Ti3Ta3N7 in P1 by PBEsol -> magnetic moment 0.00 μB per atom
HoGa2 in P6/mmm by r2SCAN (remark: 4f moments left out) -> magnetic moment 0.00 μB per atom